Calculations on VTaSe4 [P-6m2] (-1% biaxial strain in the (0001) plane) with PBE+D3(BJ) yield a unit-cell parameter a of 3.334 Å, a c-axis lattice parameter of 12.52 Å, a ρ of 7.552 g/cm³, an average nearest-neighbor distance ⟨dNN⟩ of 2.535 Å, a minimum first-shell distance around V of 2.491 Å and a longest V bond length in the first coordination shell of 2.491 Å.